When hcp gold is calculated with PET-OMAD-S (machine-learned potential) (remark: without LO-TO splitting), the highest-frequency Γ mode without LO–TO splitting is 143 1/cm.

We ran DFT-PBEsol on CsRb2CeCl6 [R3] and found that its density ρ is 2.836 g/cm^3, its average distance from each atom to its closest neighbor is 2.904 Å, its lattice parameter a is 8.022 Å, its unit-cell parameter c is 20.70 Å and its mean distance d_avg of the 6 nearest atoms from the Rb site is 3.290 Å.

We ran DFT-r2SCAN on Cu2InPt [No. 119] and found that its in-plane ρ0 × λ (⊥ c) is 11.55 10⁻¹⁶ Ω m² and its (ρλ)_c is 7.422 10⁻¹⁶ Ω m².

When AgRhTi4 [No. 123] is calculated with WC, the electronic DOS in a window of about ±0.2 eV centered on the Fermi energy is 0.593 states/eV per atom.

We ran DFT-PBEsol on AlCuGa2Ir2Ti3 [No. 38] and found that its min. optical phonon freq. at Γ (imag. as negative) is 94.48 1/cm.

When BiGaGe3Te6 [No. 160] is calculated with rVV10, the formation energy from the elements is -0.1 eV/atom.

When Au2Si2Sr [No. 139] is calculated with PET-MAD-S 1.6 (machine-learned potential) (remark: without LO-TO splitting), the highest-frequency Γ mode without LO–TO splitting is 395 1/cm.

We ran r2SCAN+SOC on BrI2PZn3 [No. 6] and found that its me* is 0.23 m₀.